phosphosilicate glass with one P to eight Si (modelled as Si32P4O74), reaction P-O + H2S → P-SH + H-O of one molecule with one P-O bond, at one 1.58 Å bond picked as typical, with the attacked P bonded to 4 O, and the leaving O to 2 P at an angle of 132° to the bond, at the transition state by r2SCAN+rVV10 (remark: the glass is a bond-switching model; the highest of 2 saddles; a higher saddle may lie on the way) -> net charge on the attacked P by Bader partitioning 3.59 e, Bader charge q(O) of the leaving atom -1.54 e, Bader charge on the S atom of the molecule -0.35 e, atoms-in-molecules (AIM) net charge of the transferred hydrogen 0.53 e